Computed values

Calculations on Au2Zn [I4/mmm, #139] with r2SCAN yield a rigidity modulus of 16.7 GPa, a modulus of elasticity in tension of 48.1 GPa, a negative ratio of transverse to axial strain of 0.44, a ρ of 15.6 g cm⁻³, a bulk modulus of 140 GPa and a universal anisotropy index A^U of 14.
Calculations on Co7B3 [P6_3mc, #186] with r2SCAN yield a rigidity modulus of 111 GPa, a modulus of elasticity in tension of 291 GPa, a negative ratio of transverse to axial strain of 0.31, a ρ of 8.22 g cm⁻³, a bulk modulus of 252 GPa and a universal anisotropy index A^U of 0.06.